Calculated properties

Task: estimate the PET-OMat-S+D3(BJ) (machine-learned potential) result for the (110) surface plane of Zr-Ru-Ir-Al compound ZrRuIrAl (F4̄3m, no. 216) (8.8-Å-thick slab).
Answer: surface energy 2.80 J m-2

Q: What does DFT-r2SCAN give for the (010) surface of Ta2Mo2C3 (C2/m) (6.2 Å film)?
A: The surface energy is 3.38 J m-2.

Task: estimate the DFT-HSE06 result for MgCd₂Zn₃Te₆ (magnesium cadmium zinc telluride) (Pmm2, no. 25).
Answer: theoretical width of the largest electronic gap close to E_F 1.968 eV and theoretical highest occupied to lowest unoccupied eigenvalue gap 1.968 eV

Task: estimate the SOGGA result for the (112̄0) surface plane of Fe₅Ge (iron germanide) (P3̄m1, no. 164) (4.0-Å-thick slab) (remark: doubtful: it includes the strain energy of another functional's geometry).
Answer: surface energy 2.55 J m-2